Simulation summary

## fluorinated bixbyite In2O3(111), with 3.4 F per nm², ligand transfer F* + SiCl2(CH3)2 → Cl* + SiFCl(CH3)2, which hands Cl to a top In atom (originally bonded to 3 O and 3 F), 1.78 nm² cell
r2SCAN+rVV10 results
Cl-In distance of the newly formed bond in the product: 2.62 Å